compound	symmetry	case	theory	remark	result
wurtzite zinc(II) oxide	P6_3mc	N-for-O substitution neighboring an interstitial H atom, charge 0, Cs symmetry, local vibrational mode: the 2nd highest of 3, a bend or wag of H across its bond to N	DFT (r2SCAN)	-	harmonic frequency shift on replacing the defect's hydrogen with deuterium -207.1 1/cm; harmonic isotopic frequency ratio ω_H/ωD (D substituted for the H atom of the defect) 1.341; harmonic ¹⁴N → ¹⁵N isotope shift for the defect N atom -0.8 1/cm
4H-silicon carbide	-	interstitial O atom neighboring an interstitial O atom, 4H polytype, charge -2, Cs symmetry, local vibrational mode: the only one found about its light atoms, an asymmetric C-O-Si stretch	DFT (r2SCAN)	-	¹⁶O → ¹⁸O isotope shift of the harmonic frequency (both defect O atoms substituted) -41.9 1/cm; ¹²C→¹³C isotope shift of the harmonic frequency for one C atom 1.44 Å from the defect's O -10.4 1/cm
α-aluminum oxide	R-3c	interstitial N atom, charge -1, C1 symmetry, local vibrational mode: the highest of 2, mainly a stretch of O-N	DFT (r2SCAN)	its lab check passed, but had no case like this	harmonic ¹⁴N → ¹⁵N isotope shift for the defect N atom -12.6 1/cm; ¹⁶O → ¹⁸O isotope shift of the harmonic frequency for an O atom 1.49 Å from the defect N atom -29.2 1/cm
beta-silicon nitride	P6_3/m	C-for-Si substitution neighboring a P-for-Si substitution, charge 0, C1 symmetry, local vibrational mode: the 3rd highest of 4, mostly of atoms other than the defect's P and C, in a phonon gap	DFT (r2SCAN)	its lab check passed, but had no case like this	ν_harm(¹⁵N) − ν_harm(¹⁴N) for substitution of one N at a distance of 1.46 Å from the defect C -13.1 1/cm
silicon-I	-	interstitial C atom neighboring an interstitial H atom, charge +1, Cs symmetry, local vibrational mode: the 3rd highest of 7, a bend or wag of H across its bond to C	DFT (r2SCAN)	-	harmonic isotope shift ν(¹³C) − ν(¹²C) for substitution of the defect C atom -3.6 1/cm
sinoite (disilicon dinitride oxide)	-	N antisite on the O site neighboring an O-site vacancy, charge -1, Cs symmetry, local vibrational mode: the highest of 2, an asymmetric Si-N-Si stretch	DFT (r2SCAN)	its lab check passed, but had no case like this; the structure may be metastable in r2SCAN	harmonic ¹⁴N → ¹⁵N isotope shift for the defect N atom -32.5 1/cm
alpha-quartz silicon dioxide	P3_221	F-for-O substitution neighboring a Hf-for-Si substitution, charge +1, C1 symmetry, local vibrational mode: the only one found about its light atoms, mainly a stretch of Si-F, in a phonon gap	DFT (r2SCAN)	its lab check passed, but had no case like this; further local modes may be missing	harmonic frequency shift on substituting ³⁰Si for ²⁸Si at a neighboring site 1.58 Å from the defect F atom -13.9 1/cm
ordered Hf0.5Zr0.5O2	Pc	O-site vacancy neighboring an interstitial H atom, polar orthorhombic phase, Hf and Zr in alternate (001) planes, charge -3, at a 3-fold site of O, C1 symmetry, local vibrational mode: the 2nd highest of 3	DFT (r2SCAN)	-	harmonic frequency shift on replacing the defect's hydrogen with deuterium -322.0 1/cm; harmonic isotopic frequency ratio ω_H/ωD (D substituted for the H atom of the defect) 1.396
beta-gallium(III) oxide	-	interstitial C atom, charge +2, C1 symmetry, local vibrational mode: the highest of 3, mainly a stretch of O-C	DFT (r2SCAN)	its lab check passed, but had no case like this	harmonic isotope shift ν(¹³C) − ν(¹²C) for substitution of the defect C atom -35.1 1/cm; ¹⁶O → ¹⁸O isotope shift of the harmonic frequency for an O atom 1.26 Å from the defect C atom -30.6 1/cm
wurtzite gallium(III) nitride	P6_3mc	B-for-Ga substitution neighboring a F-for-N substitution, charge +2, Cs symmetry, local vibrational mode: the 5th highest of 9, mostly of atoms other than the defect's B and F, in a phonon gap	DFT (r2SCAN)	its lab check passed, but had no case like this	ν_harm(¹⁵N) − ν_harm(¹⁴N) for substitution of one N at a distance of 1.53 Å from the defect B -8.6 1/cm
hafnon (hafnium orthosilicate)	-	N-for-O substitution neighboring an interstitial H atom, charge +2, C1 symmetry, local vibrational mode: the 3rd highest of 4, an asymmetric O-N-Si stretch, in a phonon gap	DFT (r2SCAN)	its lab check passed, but had no case like this	harmonic ¹⁴N → ¹⁵N isotope shift for the defect N atom -15.1 1/cm; ¹⁶O → ¹⁸O isotope shift of the harmonic frequency for an O atom 1.51 Å from the defect N atom -9.6 1/cm
baddeleyite-type hafnia	-	Si-for-Hf substitution, charge 0, C1 symmetry, local vibrational mode: the highest of 2, mainly a stretch of O-Si	DFT (r2SCAN)	its lab check passed, but had no case like this	harmonic vibrational frequency shift on substituting ³⁰Si for the defect's ²⁸Si -5.1 1/cm; ¹⁶O → ¹⁸O isotope shift of the harmonic frequency for an O atom 1.64 Å from the defect Si atom -38.9 1/cm
bixbyite indium(III) oxide	Ia-3	Si-for-In substitution neighboring an interstitial H atom, charge +2, C1 symmetry, local vibrational mode: the 5th highest of 7	DFT (r2SCAN)	its lab check passed, but had no case like this	harmonic vibrational frequency shift on substituting ³⁰Si for the defect's ²⁸Si -7.7 1/cm; ¹⁶O → ¹⁸O isotope shift of the harmonic frequency for an O atom 1.70 Å from the defect Si atom -6.2 1/cm
IGZO	P2/m	In-site vacancy neighboring an interstitial H atom, Ga and Zn ordered in rows, charge -2, Cs symmetry, local vibrational mode: the highest of 3, mainly a stretch of O-H	DFT (r2SCAN)	-	harmonic frequency shift on replacing the defect's hydrogen with deuterium -977.1 1/cm; harmonic isotopic frequency ratio ω_H/ωD (D substituted for the H atom of the defect) 1.374; ¹⁶O → ¹⁸O isotope shift of the harmonic frequency for an O atom 0.98 Å from the defect H atom -11.7 1/cm
molybdenite (molybdenum disulphide)	P6_3/mmc	O-for-S substitution neighboring an interstitial H atom, 2H polytype, at the measured lattice, charge +1, C3v symmetry, local vibrational mode: the 2nd highest of 3, a bend or wag of H across its bond to O, 2-fold degenerate	DFT (r2SCAN)	-	harmonic frequency shift on replacing the defect's hydrogen with deuterium -181.1 1/cm; harmonic isotopic frequency ratio ω_H/ωD (D substituted for the H atom of the defect) 1.299; Δω_harm (¹⁶O → ¹⁸O at the defect O) -5.8 1/cm
zinc-blende Si0.5Ge0.5	-	P-for-Si substitution neighboring an interstitial H atom, an ordered alloy, charge 0, C3v symmetry, local vibrational mode: the 2nd highest of 2, a bend or wag of H across its bond to P, 2-fold degenerate	DFT (r2SCAN)	may depend on the cell's size and k-points	harmonic frequency shift on replacing the defect's hydrogen with deuterium -255.2 1/cm; harmonic isotopic frequency ratio ω_H/ωD (D substituted for the H atom of the defect) 1.398
rutile titania	-	O-site vacancy neighboring an interstitial H atom, charge +1, C2v symmetry, local vibrational mode: the highest of 2	DFT (r2SCAN)	the perfect host has unstable modes in r2SCAN; the H fills the vacancy	harmonic frequency shift on replacing the defect's hydrogen with deuterium -292.8 1/cm; harmonic isotopic frequency ratio ω_H/ωD (D substituted for the H atom of the defect) 1.334
B3 aluminum arsenide	-	O-for-As substitution neighboring an interstitial H atom, charge 0, Cs symmetry, local vibrational mode: the 3rd highest of 10 found about its light atoms, a bend or wag of H across its bonds to Al and Al	DFT (r2SCAN)	further local modes may be missing	Δω_harm (¹⁶O → ¹⁸O at the defect O) -2.5 1/cm
zinc-blende ZnSe	F-43m	N-for-Se substitution neighboring an interstitial H atom, charge 0, C3v symmetry, local vibrational mode: the 2nd highest of 4, a bend or wag of H across its bond to N, 2-fold degenerate	DFT (r2SCAN)	-	harmonic ¹⁴N → ¹⁵N isotope shift for the defect N atom -2.6 1/cm
tungstenite (tungsten disulphide)	P6_3/mmc	C-for-S substitution, 2H polytype, at the measured lattice, charge 0, C3v symmetry, local vibrational mode: the 2nd highest of 2	DFT (r2SCAN)	-	harmonic isotope shift ν(¹³C) − ν(¹²C) for substitution of the defect C atom -23.5 1/cm
diamond (carbon)	-	Al on a lattice site neighboring B on a lattice site, charge 0, C3v symmetry, local vibrational mode: the only one, 2-fold degenerate	DFT (r2SCAN)	-	harmonic vibrational frequency shift on substituting ¹⁰B for the defect's ¹¹B 21.0 1/cm